{"compound": "beta-Si3N4", "system": "(11-20) in-plane biaxial strain of +2%", "method": "GFN1-xTB (tight binding)", "electron effective mass [electron masses]": 1.37, "experimental value": "Si3N4 (amorphous): electron mass = 0.5 m_e (film, approximate value)"}
{"compound": "Al4Zn3Mg3N8", "space_group": "No. 5", "method": "PBEsol", "electron effective mass [electron masses]": 0.22}
{"compound": "Pb2SnTiO6", "space_group": "Pmm2", "method": "PBEsol", "electron effective mass [electron masses]": 0.62}
{"compound": "Cu2CsCl3", "space_group": "No. 63", "method": "WC", "remark": "doubtful: it relaxed to a cell whose proportions differ from the given one's by over 8%", "electron effective mass [electron masses]": 0.41}
{"compound": "GeBi2Te4", "system": "freestanding sheet, uniaxially strained by +1% along a shortest lattice vector", "method": "PBE", "remark": "doubtful: the gap is so narrow that the bands may be inverted", "electron effective mass [electron masses]": 0.09}
{"compound": "proustite Ag3AsS3", "system": "under uniaxial strain of -1.5% in the [0001] direction", "method": "PBEsol", "electron effective mass [electron masses]": 0.45}
{"compound": "InSc2Y2N5", "space_group": "No. 12", "method": "SCAN", "electron effective mass [electron masses]": 0.37}
{"compound": "Zn2SeTe", "space_group": "No. 156", "system": "under uniaxial strain of -2.4% in the [0001] direction", "method": "PBE+D3(BJ)", "electron effective mass [electron masses]": 0.11}
{"compound": "SiBr4", "space_group": "No. 14", "system": "under uniaxial strain of +1.5% in the [001] direction", "method": "rev-vdW-DF2", "electron effective mass [electron masses]": 0.61}
{"compound": "α-quartz-type GaAsO4", "method": "RPBE+D3", "electron effective mass [electron masses]": 0.46}
{"compound": "TiSi2O6", "space_group": "C2", "system": "-2.4% uniaxial strain along [010]", "method": "PBE", "remark": "doubtful", "electron effective mass [electron masses]": 6.51}
{"compound": "MoW3Te8", "space_group": "No. 25", "method": "rev-vdW-DF2", "remark": "doubtful", "electron effective mass [electron masses]": 0.45}